Calculated properties

With HSE, we obtain for Na2NiPbO4 [P2/m, monoclinic] (remark: doubtful) a calculated largest eigenvalue gap in the neighborhood of the Fermi level of 2.068 eV. With r²SCAN, we obtain for a neutral vacant strontium site (VSr) in SrYAgSe3 [P21/m, monoclinic] (calculated in a cell of 24 atoms) a calculated largest eigenvalue gap in the neighborhood of the Fermi level of 1.441 eV and a calculated E_LUMO − E_HOMO of 0.000 eV. Calculations on a substitutional selenium impurity at the sulfur site (SeS) (site 3 of 3) in CdHg2S3 [Cc, monoclinic] (1 out of 18) with ωB97X yield a calculated largest eigenvalue gap in the neighborhood of the Fermi level of 5.446 eV and a calculated E_LUMO − E_HOMO of 5.446 eV. With AM05, we obtain for anosovite-type tritantalum pentanitride a calculated largest eigenvalue gap in the neighborhood of the Fermi level of 1.151 eV and a calculated E_LUMO − E_HOMO of 1.151 eV. With HSE, we obtain for a substitutional zinc impurity at the aluminum site (ZnAl) in Pb2AlTaO6 [R-3, rhombohedral] (1 out of 4) a calculated largest eigenvalue gap in the neighborhood of the Fermi level of 3.743 eV and a calculated E_LUMO − E_HOMO of 0.000 eV. With LC-ωPBE, we obtain for Cd substituting for Zn in MgZn2CrN4 [Pmn21] (1 in 8) a calculated largest eigenvalue gap in the neighborhood of the Fermi level of 7.010 eV and a calculated E_LUMO − E_HOMO of 7.010 eV. Calculations on CaB2SnO6 [R-3] with evGW0@r2SCAN yield a calculated largest eigenvalue gap in the neighborhood of the Fermi level of 7.070 eV and a calculated E_LUMO − E_HOMO of 7.070 eV. With HSE, we obtain for a neutral vacant titanium site (VTi) in Ga2Ti2O7 [P21/c, monoclinic] (calculated in a cell of 44 atoms) a calculated largest eigenvalue gap in the neighborhood of the Fermi level of 2.208 eV, a calculated E_LUMO − E_HOMO of 1.206 eV, a net magnetic moment of the simulation cell (spin only) of 2 μB and a largest on-site spin moment of 0.601 μB. Calculations on a neutral vacant nitrogen site (VN) in ZrNbNO3 [P21, monoclinic] (calculated in a cell of 24 atoms) with HSE yield a calculated largest eigenvalue gap in the neighborhood of the Fermi level of 1.628 eV, a calculated E_LUMO − E_HOMO of 0.969 eV, a net magnetic moment of the simulation cell (spin only) of 1 μB and a largest on-site spin moment of 0.479 μB. Calculations on a neutral vacant hydrogen site (VH) (site 2 of 2) in Cs2PtH4 [P42/mnm, tetragonal] (calculated in a cell of 28 atoms) with DD-r2SCANH (remark: doubtful) yield a calculated largest eigenvalue gap in the neighborhood of the Fermi level of 3.016 eV. With HSE, we obtain for BaCaSn2O6 [Pmn21, orthorhombic] a calculated largest eigenvalue gap in the neighborhood of the Fermi level of 3.418 eV and a calculated E_LUMO − E_HOMO of 3.418 eV. With GGA-PBEsol, we obtain for a substitutional aluminum impurity at the mercury site (AlHg) in CuHgF5 [P-1, triclinic] (1 out of 4) a calculated largest eigenvalue gap in the neighborhood of the Fermi level of 1.361 eV and a calculated E_LUMO − E_HOMO of 0.000 eV.